Calculated properties

tetragonal zirconium monosulfide (ZrS) (space group P4/nmm), Mg substitutional on Zr, 1 in 16 | r2SCAN | electronic density of states near the Fermi level (within about 0.4 eV) 0.515 states/eV per atom